Simulation summary

Task: estimate the r2SCAN0+D4 result for cubic Ag2O [Pn-3m] (+3.6% shear strain between [001] and [110]) (remark: doubtful: the step to a band edge, which was taken from another method's bands, may not hold here).
Answer: theoretical direct band gap 2.090 eV
In the lab, unstrained Ag2O (Pn-3m) shows a band gap of 1.2 eV (300 K).

Q: What does PBE+D3(BJ) give for AlNbN2Br2 [Pm]?
A: The cell volume per atom is 17.3 Å^3/atom.